First-principles data

HSE06 predicts that hexagonal close-packed aluminium (pressure: 5 GPa) (remark: doubtful: it includes the strain energy of another functional's geometry) has an enthalpy relative to the bcc phase of -74.59 meV per atom.